DFT results

When a polar o-phase (Pca21) HfO2 (111) film with 6 layers of metal ions and vacuum on both sides (polar c axis, 1 OH⁻ and 1 H⁺ on the positive and negative faces respectively, doping 2 Al_Hf and 1 O vacancy per 45 Å², dopants at the positive-face surface cation layer) is calculated with r2SCAN+rVV10 (remark: not checked against measurements; includes a lasting rearrangement of the host; sensitive to the arrangement of H), the change on doping in the vacuum-level step (polarization's positive face minus polarization's negative face) is 0.29 eV.
We ran r2SCAN+rVV10 on an m-ZrO2 (-111) slab in vacuum (P21/c, 6 cation layers) (with 2 H2O taken up on each face, doped with 1 Si for Zr per 44 Å² cell, dopants in the second cation layer) (remark: not checked against measurements; sensitive to the arrangement of H) and found that its change on doping in the vacuum-level step (face near the dopants minus far face) is -0.58 eV.